crystal	symmetry	system	functional	remark	result
AlN(0001) with 3/4 ML NH2 and 1/4 ML NH3 on the top-layer Al atoms	-	acetic acid adsorbed, 1.00 nm² cell, gas at 10 Pa	transition-state theory on optB88-vdW//r²SCAN+rVV10	not checked against measurements; the polar slab has an unscreened field	log10 of the equilibrium fractional coverage by the intact molecule, ignoring reactions (250 °C) -6.9
clean Mo(110) compared with amorphous SiO2 with an OH density of 4.1 nm⁻²	-	initial uptake of bis(diethylamino)silane with no inhibitor, precursor at 10 Pa	transition-state theory on rev-vdW-DF2//r²SCAN+rVV10 (no better than guessing on published processes)	this method missed its lab check on sticking probabilities; first steps on ideal surfaces, not a film's selectivity; one patch of a glass that a learned potential made; the reference surface relaxed to a lower form; the slab has a lower form; this approach missed its lab check on selectivity; uptake on Mo(110) may be too high	log10 of the uptake rate on Mo(110) over that on SiO2 (150 °C) 0.4; log10 of the uptake rate on Mo(110) over that on SiO2 (250 °C) 1.7; log10 of the uptake rate on Mo(110) over that on SiO2 (350 °C) 2.7
aqueous [Hf(HO2)(OH)3(H2O)2]	-	pentagonal bipyramidal, singlet, ligand bound by 1 O and 1 OH, protonated at coordinated O; ligand, in any protonation state: peroxide	B3LYP-D4/C-PCM with 12 explicit outer waters	-	mean bond length from Hf to the ligand's O 2.105 Å; mean bond length from Hf to the ligand's OH 2.256 Å; mean bond length from Hf to hydroxide 2.079 Å; mean bond length from Hf to water 2.286 Å; number of hydrogen bonds donated to the outer waters 7; number of hydrogen bonds accepted from the outer waters 6
gas-phase reaction Zr(NEt2)4 + H2S → Zr(NEt2)3(SH) + HNEt2	-	-	transition-state theory on ωB97M(2)//PBE0-D3(BJ)	not checked against measurements; the barrier from the reactants' complex may be much higher	log10 of the rate per molecule in s⁻¹ under 100 Pa of the co-reactant (200 °C) 0.6; log10 of the rate per molecule in s⁻¹ under 100 Pa of the co-reactant (300 °C) 0.7; log10 of the rate per molecule in s⁻¹ under 100 Pa of the co-reactant (400 °C) 0.8
tetragonal (P42/nmc) Hf0.5Zr0.5O2 with Ga on 9.38% of the cation sites and V on 9.38% of the cation sites	-	stress-free, one quasi-random Hf13Zr13Ga3V3O64 cell	r²SCAN+rVV10	the tetragonal cell is distorted, and is tetragonal only on average	density 7.624 g/cm³; effective polar phonon frequency 264 cm-1
Cu	Fm-3m	I–vacancy complex, vacancies in equilibrium, under 1 bar of I2, if no compound forms	r²SCAN	not checked against measurements	log10 of the solubility in I atoms per host atom (100 °C) -44.9; log10 of the solubility in I atoms per host atom (400 °C) -27.0; log10 of the solubility in I atoms per host atom (800 °C) -18.6
initially bare monoclinic HfO2 (-111) surface at a HBr coverage of 5.3 nm⁻²	-	1.31 nm² cell	HSE06//r²SCAN+rVV10	a rebuilt layer, which a real surface needn't reach	shift of the vacuum level from the unmodified surface (against the potential deep in the slab) 1.37 eV
1L-GeS in the SnS-type phase	-	at +2% strain along the armchair axis with the other axis held, relaxed from a polar start	DFT-LDA	not checked against measurements	2D stress along the armchair axis (positive if tensile) 0.55 N/m; 2D stress along the zigzag axis (positive if tensile) 0.58 N/m
clean (100)-oriented TiN surface	-	reaction SiMe3(NMe2) → C5H14NSi* + H* (by C-H scission, with the H going to the surface's N; SiMe3(NMe2) = (dimethylamino)trimethylsilane), 1.16 nm² cell	optB88-vdW//r²SCAN+rVV10	r2SCAN+rVV10 missed its lab check on barriers	activation barrier (from the adsorbed state) 1.18 eV; transition-state energy (relative to the separated reactants) 0.02 eV
Pt_ML/Ru(0001) (pseudomorphic)	-	-	RPBE	the added element's arrangement is assumed	work function 5.34 eV
Al(CH3)2Cl* → Al(CH3)Cl* + CH3* on Al/Ni-terminated NiAl(110)	-	-	optB88-vdW//rev-vdW-DF2	this method puts whole depositions too far uphill	reaction energy (each species adsorbed separately) 0.18 eV
GaAs	F-43m	substitutional Al solute on the Ga site at a coherent (111) twin boundary, a rotation twin, charge 0, relative to its site in the bulk	HSE06 on r²SCAN geometries (VASP)	not checked against measurements	site energy (1.2 Å from the fault's middle towards the anion face, in hexagonal stacking) -0.001 eV; site energy (2.0 Å from the fault's middle towards the cation face, in cubic stacking) -0.009 eV
Mo(N(CH3)2)3 adsorbed on Si-terminated tetragonal MoSi2(112)	-	-	optB88-vdW//rev-vdW-DF2	the same calculation in rev-vdW-DF2 missed its lab check	formation energy (against Mo(s), CH4(g), NH3(g) and H2(g)) 2.77 eV
single Rh adatom at a B-type step on Rh(111) with 50% In in the edge row, at every other site	-	-	r²SCAN+rVV10	this method missed its lab check on barriers; the adatom is metastable, as it's lower once it enters or rearranges the surface; the slab's magnetism may be an artefact; the added element's arrangement is assumed	hopping barrier on the upper terrace 0.199 eV; hopping barrier along the step's foot 0.705 eV; barrier for descending the step by a hop, from its upper edge 0.925 eV; Ehrlich-Schwoebel barrier by a hop (descent saddle less terrace saddle) 0.819 eV; barrier for descending the step by exchange, from its upper edge 0.230 eV; Ehrlich-Schwoebel barrier by exchange (descent saddle less terrace saddle) 0.124 eV
rock-salt-structured MgO with Mg-site Be substitution (4 in 16 f.u.)	-	one quasi-random cell, (111) film at +1% biaxial strain, space group P1, pseudocubic axes a ≤ b ≤ c, single domain at 0 K and fixed strain	GGA-PBEsol	not checked against measurements; for one orientation of the dopants; r2SCAN+rVV10 misses the rise in permittivity seen in real (Be,Mg)O films	permittivity between fields of ±1 MV/cm (normal to the film) 9.84; polarization induced by 1 MV/cm (normal to the film) 0.78 μC/cm²; energy density stored at 1 MV/cm (normal to the film) 0.39 J/cm³
4H-SiC	P6_3mc	N interstitial, 4H polytype, charge 0, Cs symmetry, local vibrational mode: the 2nd highest of 4, mostly of atoms other than the defect's N	RPBE at r²SCAN's lattice	-	harmonic wavenumber 1031 cm-1